DFT results

According to DFT-r2SCAN, ordered CdTe0.5S0.5 [P-4m2] (remark: doubtful: it includes the strain energy of another functional's geometry) has an energy of mixing from CdTe and CdS in the F-43m structure of 38.87 meV/atom.